crystal & case & functional & shortest bond length Al-Ni [Å] & longest bond length Al-Ni [Å] & shortest bond length Al-Al [Å] & longest bond length Al-Al [Å] & bond length Al-O (to the adsorbate) [Å] \\
\hline
clean NiAl(110) surface & surface Al atom (bonded to 6 Ni and 2 Al, and to O of the adsorbate; 0.2 Å above the adsorbate-free surface's top heavy atom) beside intact adsorbed AlMe2(OiPr), adsorption density 1.08 nm⁻² & r2SCAN+rVV10 & 2.50 & 2.70 & 2.88 & 2.89 & 1.84 \\